[r2SCAN-D4//ωB97X-D3(BJ)] gaseous CuCp, name: (cyclopentadienyl)copper (remark: not checked against measurements; a structure keeps a stray imaginary mode): adiabatic electron affinity E_ea = 1.06 eV, negative-ion vertical detachment energy = 1.47 eV
[ωB97M-V//ωB97X-D3(BJ)] gaseous NbCl, name: niobium monochloride (remark: not checked against measurements; a ground state's spin is unsure): adiabatic electron affinity E_ea = 1.02 eV, negative-ion vertical detachment energy = 1.13 eV
[PBE0-D3(BJ)//ωB97X-D3(BJ)] gaseous Zr(MeCp)Me, name: methyl(methylcyclopentadienyl)zirconium (remark: not checked against measurements; a ground state's spin is unsure): adiabatic electron affinity E_ea = 0.49 eV, negative-ion vertical detachment energy = 0.56 eV
[ωB97M-V//ωB97X-D3(BJ)] gaseous pyridazine (remark: more diffuse functions might bind the anion more; the ion is at best metastable; a dipole-bound anion wouldn't show in this basis): adiabatic electron affinity E_ea = -0.07 eV
[ωB97M-V//ωB97X-D3(BJ)] gaseous CH3NNH2 (remark: not checked against measurements; the ion is at best metastable): adiabatic electron affinity E_ea = -0.16 eV
[PBE0-D3(BJ)//ωB97X-D3(BJ)] gaseous GeMe3Br, name: bromotrimethylgermane (remark: not checked against measurements; the ion is at best metastable; a dipole-bound anion wouldn't show in this basis): adiabatic EA with the anion optimized to a complex of weakly interacting fragments = -0.15 eV
[r2SCAN-D4//ωB97X-D3(BJ)] gaseous Hf(NEtMe)4, name: tetrakis(ethylmethylamido)hafnium (TEMAH) (remark: not checked against measurements; more diffuse functions might bind the anion more; the ion is at best metastable): adiabatic electron affinity E_ea = -0.57 eV, negative-ion vertical detachment energy = 0.34 eV
[ωB97M-V//ωB97X-D3(BJ)] gaseous Fe(CO)3(OH2), name: aquatricarbonyliron (remark: not checked against measurements; the double hybrid and the other functionals disagree; a ground state's spin is unsure): adiabatic EA with the anion optimized to a complex of weakly interacting fragments = 0.92 eV, VDE (anion optimizes to a loose complex of fragments) = 2.31 eV
[ωB97M-V//ωB97X-D3(BJ)] gaseous SiCl3SiCl2SiCl2 (remark: not checked against measurements): adiabatic electron affinity E_ea = 3.37 eV
[ωB97M-V//ωB97X-D3(BJ)] gaseous IrI, name: iridium monoiodide (remark: not checked against measurements; a ground state's spin is unsure): adiabatic electron affinity E_ea = 1.87 eV
[ωB97M-V//ωB97X-D3(BJ)] gaseous InF2(SMe2), name: (dimethyl sulfide)difluoroindium (remark: not checked against measurements): adiabatic electron affinity E_ea = 2.62 eV
[B2GP-PLYP-D3(BJ)//ωB97X-D3(BJ)] gaseous BCl2(NEt2), name: dichloro(diethylamino)borane (remark: not checked against measurements; the ion is at best metastable; a dipole-bound anion wouldn't show in this basis): adiabatic electron affinity E_ea = -0.75 eV
[ωB97M-V//ωB97X-D3(BJ)] gaseous Y(vinyl)2, name: divinylyttrium (remark: not checked against measurements): adiabatic electron affinity E_ea = 0.70 eV
[PBE0-D3(BJ)//ωB97X-D3(BJ)] gaseous TeHF, name: fluorohydridotellurium (remark: this method's mean absolute error is over its lab check's limit): adiabatic electron affinity E_ea = 1.25 eV
[ωB97M-V//ωB97X-D3(BJ)] gaseous AlMeF2, name: difluoro(methyl)aluminium (remark: not checked against measurements): adiabatic electron affinity E_ea = 0.28 eV, negative-ion vertical detachment energy = 1.21 eV
[r2SCAN-D4//ωB97X-D3(BJ)] gaseous SiCl3I, name: trichloroiodosilane (remark: not checked against measurements): adiabatic electron affinity E_ea = 1.35 eV, negative-ion vertical detachment energy = 2.81 eV
[ωB97M-V//ωB97X-D3(BJ)] gaseous InH(NiPr2), name: (diisopropylamido)hydridoindium (remark: not checked against measurements): adiabatic electron affinity E_ea = 1.68 eV
[ωB97M-V//ωB97X-D3(BJ)] gaseous Rh(CO)(NO), name: carbonyl(nitrosyl)rhodium (remark: not checked against measurements; the double hybrid and the other functionals disagree; spin-contaminated): adiabatic electron affinity E_ea = 1.16 eV
[CCSD(T)//ωB97X-D3(BJ)] gaseous CrH, name: chromium monohydride (remark: not checked against measurements; a ground state's spin is unsure): adiabatic electron affinity E_ea = 0.49 eV, negative-ion vertical detachment energy = 0.52 eV
[CCSD(T)//ωB97X-D3(BJ)] gaseous SiF(OEt), name: ethoxofluorosilicon (remark: not checked against measurements; the ion is at best metastable): adiabatic electron affinity E_ea = -0.05 eV, negative-ion vertical detachment energy = 0.33 eV
[ωB97M-V//ωB97X-D3(BJ)] gaseous SiH(OiPr), name: hydrido(isopropoxo)silicon (remark: not checked against measurements): adiabatic electron affinity E_ea = 0.28 eV
[B2GP-PLYP-D3(BJ)//ωB97X-D3(BJ)] gaseous MoF2(NH2), name: amidodifluoromolybdenum (remark: not checked against measurements; a ground state's spin is unsure; spin-contaminated): adiabatic electron affinity E_ea = 0.75 eV, negative-ion vertical detachment energy = 0.77 eV
[ωB97M-V//ωB97X-D3(BJ)] gaseous AsI2, name: arsenic diiodide (remark: not checked against measurements; a ground state's spin is unsure): adiabatic electron affinity E_ea = 2.11 eV
[r2SCAN-D4//ωB97X-D3(BJ)] gaseous ZnCpEt, name: (cyclopentadienyl)(ethyl)zinc (remark: not checked against measurements; the ion is at best metastable): adiabatic electron affinity (AEA) for forming the rearranged anion = -0.04 eV, anion vertical detachment energy (after anion rearrangement) = 0.97 eV